| Compound | Space group | Case | Method | Result |
|---|---|---|---|---|
| K2MgTe2 | Ibam | - | r²SCAN | volume 37.9 Å³/atom |
| rhombohedral InSnTe | R-3m | (0001) facet | r²SCAN | ionization potential 4.95 eV |
| orthorhombic SrSe3 | Aea2 | - | r²SCAN+rVV10 | computed band gap 0.52 eV |
| tetragonal MgHgSi2P4 | I-4 | temperature: 300, mass of: Mg, mass: 200.6 | Boltzmann equation in r²SCAN, with Mg's mass set to 200.6 | share of the lattice thermal conductivity that is tunnelling between modes at 300 K by the Boltzmann equation in r2SCAN, with one element's mass changed 1.19 %; share of the heat-carrying phonons' scattering that is by four-phonon collisions at 300 K by the Boltzmann equation in r2SCAN, with one element's mass changed 19.0 %; free path beyond which half of the heat is carried at 300 K by the Boltzmann equation in r2SCAN, with one element's mass changed 213.5 nm; lattice thermal conductivity along a at 300 K by the Boltzmann equation in r2SCAN, with one element's mass changed 5.93 W/(m K); lattice thermal conductivity along b at 300 K by the Boltzmann equation in r2SCAN, with one element's mass changed 5.93 W/(m K); lattice thermal conductivity along c at 300 K by the Boltzmann equation in r2SCAN, with one element's mass changed 5.64 W/(m K) |